We ran r2SCAN+rVV10 on a (211)-oriented surface of cubic Pb2La2O7 [Fd-3m, cubic] (against: TiO2) and found that its semilocal ionisation energy is 5.58 eV and its semilocal electron affinity is 4.12 eV.
We ran HSE on 10H-ZnS and found that its theoretical band gap is 3.29 eV. In the lab, ZnS (zincblende, F-43m) shows a band gap of 3.66 eV (300 K).
When rhombohedral NaVN2 [R32, rhombohedral] is calculated with HSE, the theoretical band gap is 1.76 eV.
When monoclinic LuY9Co8Al6 [Pm, monoclinic] is calculated with r²SCAN, the energy of formation is -0.25 eV per atom.
When a (100)-oriented surface of β-PbO [Pbcm, orthorhombic] is calculated with r²SCAN, the surface energy is 0.06 J/m².
When a (11-20)-oriented surface of rhombohedral Be4BO4N [R3m, rhombohedral] is calculated with r²SCAN, the surface energy is 1.70 J/m².
We ran r2SCAN+U on triclinic LiCuO2 [P-1, triclinic] and found that its shear modulus is 51 GPa and its Young's modulus is 129 GPa.
When a (130)-oriented surface of tetragonal ordered In0.2Ga0.8N [I-4, tetragonal] is calculated with r²SCAN, the surface energy is 2.37 J/m².
We ran r²SCAN on hexagonal ReCo3Ni2 [P-62m, hexagonal] and found that its density is 11.79 g/cm³, its energy above competing phases is 94 meV/atom, its cohesive energy is 5.12 eV/atom and its states at Fermi level is 0.51 per eV per atom.
We ran r²SCAN on a (131)-oriented surface of monoclinic Mg6Se5S [C2/m, monoclinic] and found that its ionization potential is 5.60 eV.
We ran r²SCAN on trigonal La13Nd6O28 [P-3m1, trigonal] and found that its energy of formation is -3.59 eV per atom.
We ran r2SCAN+rVV10 on orthorhombic RbNaNi2RhPtAl2Si2 [Pmm2, orthorhombic] and found that its bulk modulus is 43 GPa.
We ran r²SCAN on a (131)-oriented surface of monoclinic Hf5TiC6 [C2/m, monoclinic] and found that its work function is 4.20 eV.
When trigonal Ga2AlSe3 [P-31m, trigonal] is calculated with r2SCAN+rVV10, the volume is 24.8 Å³ per atom.
When tetragonal NaTaN2 [P41212, tetragonal] is calculated with r²SCAN, the shear modulus is 32 GPa and the Young's modulus is 85 GPa.
We ran r²SCAN on tetragonal GdAg16Al7B8O32 [I-4, tetragonal] (remark: the magnetic order is undecided) and found that its largest atomic moment is 6.77 μB, its magnetisation is 0.11 T and its lead of parallel spins over the best other order is 0.0 meV per magnetic atom.
We ran r²SCAN on Mg3Ti2O7 [P-1] and found that its theoretical band gap is 3.57 eV.
We ran r2SCAN+rVV10 on Al2VTe4 [R-3m] and found that its bulk modulus is 30 GPa.
We ran r²SCAN on tetragonal PbMg38O39 [I4/m, tetragonal] and found that its density is 3.94 g/cm³, its energy above competing phases is 51 meV/atom and its cohesive energy is 5.18 eV/atom.
We ran r²SCAN on trigonal ordered Ni3ZnGa1.5Al0.5 [P3m1, trigonal] and found that its shear modulus is 50 GPa and its Young's modulus is 137 GPa.
When trigonal Y2AlSiSe4 [P-3m1, trigonal] is calculated with HSE, the theoretical least direct gap is 1.72 eV and the density is 4.00 g/cm³.
When orthorhombic Cu2SiSe3 [Imm2, orthorhombic] is calculated with r2SCAN+rVV10, the volume is 20.4 Å³ per atom.
When trigonal Sc7Al [P-3m1, trigonal] is calculated with r²SCAN, the shear modulus is 38 GPa and the Young's modulus is 95 GPa.
When Nb4O9(O2) [P1] is calculated with HSE, the theoretical least direct gap is 3.72 eV and the theoretical band gap with spin-orbit coupling is 3.55 eV.